First-principles data

formula; system; theory; 3rd-order/2nd-order force ratio in percent for thermal displacements with classical statistics; % of heat-carrying phonon scattering from 4ph processes; wave-like tunneling share of κ_L in percent
Ga-1212 (Sr2YCu2GaO7); at 600 K; DFT (r2SCAN); 26; 15; 40